First-principles data

* B2 Co1 Fe1 (Pmn21), point defect Co_Fe⁰, 32-atom cell, from the pure elements: r²SCAN (remark: doubtful: it includes the strain energy of another functional's geometry) formation energy -0.12 eV
* B6 Ba1 (R-3m), point defect O_i⁰, under +3% of biaxial strain in the (111) plane, 28-atom cell, Ba-rich: revPBE (remark: doubtful: it includes the strain energy of another functional's geometry) formation energy -1.37 eV